Calculated properties

Crystal; Space group; Case; Functional; Shortest interatomic distance to Sn at the core [Å]; q_Löwdin(Sn) at the dislocation core [e]; Distance r from the core center, most stable site [Å]; ΔV/V (Voronoi) of its most favorable site in the clean core [%]
Pd (palladium); #225; tin replacing palladium at the pure edge (1/2)⟨110⟩ dislocation, 1/2⟨110⟩(111) slip system, dislocation line along ⟨112⟩, one defect every 9.5 Å along the dislocation; DFT-PBEsol; 2.70; -0.17; 3.5; 3.8